Simulation summary

[r2SCAN+rVV10//rev-vdW-DF2] cyclo[C(CC)CCCHCH]* → CHCHC(CC)CC* on the Al/Ru-terminated (110) surface of RuAl (remark: the same calculation in rev-vdW-DF2 missed its lab check; the slab's lower magnetic state isn't used): intrinsic activation energy of the surface step, from the adsorbed reactant = 1.65 eV